{"formula": "[WO2(C6H5O)(OH)2]⁻(aq)", "case": "trigonal bipyramidal, singlet, ligand bound by 1 phenolic O; ligand, in any protonation state: phenolate", "xc": "ωB97M-V/SMD//B3LYP-D4 with no outer waters", "intrinsic atomic orbital charge on W [e]": 2.09, "intrinsic atomic orbital charge on the phenolate ligand [e]": -0.52, "mean intrinsic atomic orbital charge per hydroxide ligand [e]": -0.49, "mean intrinsic atomic orbital charge per oxo ligand [e]": -0.79, "intrinsic atomic orbital charge on the most positive H [e]": 0.402}
{"formula": "aqueous [WO2(C2H3O2)2(OH)(H2O)]⁻", "case": "distorted octahedral, singlet, ligand bound by 2 carboxyl O; ligand, in any protonation state: acetate", "xc": "ωB97M-V/SMD//B3LYP-D4 with no outer waters", "intrinsic atomic orbital charge on W [e]": 2.05, "mean intrinsic atomic orbital charge per acetate ligand [e]": -0.63, "mean intrinsic atomic orbital charge per oxo ligand [e]": -0.73, "intrinsic atomic orbital charge on the hydroxide ligand [e]": -0.46, "intrinsic atomic orbital charge on the water ligand [e]": 0.13, "intrinsic atomic orbital charge on the most positive H [e]": 0.432}